Calculated properties

LiCeOTe [P4/nmm]
functional: DFT-r2SCAN
enthalpy of formation: -2.45 eV atom⁻¹

mercury manganese gallium selenide HgMnGa₄Se₈ [C2]
functional: r2SCAN+rVV10
electron mass parallel to the c-axis: 0.15 m0
me* along a: 0.18 m0
me*[010]: 0.22 m0

BaPdAsO₆ [P312]
functional: DFT-r2SCAN
solar absorptance of an opaque sample: 82 %
daylight transmission at 10 nm thickness: 87 %
spectral extent of optical hyperbolicity: 0.00 eV
avg. Im ε_inter for λ from 800 to 2500 nm: 3.8

barium nitride BaN [Cmmm]
functional: r2SCAN+rVV10
average Bader charge of Ba: 0.89 e
average Bader charge of N: -0.83 e

La-Ag-Zn compound LaAg₂Zn₉ [R-3m]
functional: DFT-r2SCAN
small-sphere absorption in water over the 400–700 nm range: 10 μm²/μm³
small-sphere absorption in water over the 700–1350 nm range: 3.3 μm²/μm³

rubidium silver titanium selenide RbAg₃TiSe₄ [P-43m]
functional: r2SCAN+rVV10
enthalpy of formation: -0.74 eV atom⁻¹

Sr2Cu(OH)6 [P21/c]
functional: r2SCAN+U
average spin moment per Cu atom including induced moments: 1 μ_B

CaPd6Au2 [P42/mnm]
functional: DFT-r2SCAN
L*: 79
a* coordinate in CIELAB color space: 0.00
color parameter b*: 5
chroma (C*ab): 5

thulium cobalt carbide TmCoC₂ [Amm2]
functional: DFT-r2SCAN
maximum ρλ over the transport axes: 31.8 ×10⁻¹⁶ Ω m²

Ti-Au-Al compound TiAuAl [P6₃/mmc]
functional: DFT-r2SCAN
highest spin moment in any atom-centred sphere: 0.81 μ_B
relative energy of the lowest-lying non-altermagnetic spin structure (lowest altermagnet taken as zero): -50 meV per magnetic atom

K₃As₂Br₉ [P-3m1]
functional: r2SCAN+rVV10 shifted to the HSE06 gap
theoretical optical absorption onset relative to Eg: 0.06 eV
optical absorption edge at 10 μm⁻¹ (direct transitions only): 2.80 eV
direct absorption coefficient at 589 nm: 0.00 per μm
theoretical maximum power conversion efficiency of a 0.5 μm thick solar cell from direct absorption: 12.4 %

niobium zinc antimonide Nb₅ZnSb₂ [I4/mcm]
functional: DFT-r2SCAN
small-sphere absorption in water over the 400–700 nm range: 14 μm²/μm³
small-sphere absorption in water over the 700–1350 nm range: 4.3 μm²/μm³